Simulation summary

## α-cristobalite SiO2(101) with 4.9 NH2 per nm², band of the rock of CH3 bonded to Si (mixed with the antisymmetric Si-C stretch of CH3 bonded to Si; the 3rd highest in wavenumber of 3 such; 2 modes per cell) at the reacting site after the step N-H* + SiMe3(NMe2) → N-SiMe3* + HNMe2, 1.6 nm² cell
r²SCAN+rVV10 results
remark: not checked against measurements; one of several forms of this termination; the product may have lower forms
infrared band strength per cell for out-of-plane polarisation: 3.1 km/mol

## Si(001)-2×1 surface without adsorbates, band of the Si-H stretch of SiH2 bonded to Cl and Si (2 modes per cell) at the reacting site after the step SiH3Cl(g) → SiH2Cl* + H* (at the two atoms of one dimer (bare Si and bare Si)), in-plane cell area of 2.4 nm²
DFT-PBEsol results
remark: not checked against measurements; the product may have lower forms; rough, from few k-points
in-plane IR intensity per cell (x + y): 180 km/mol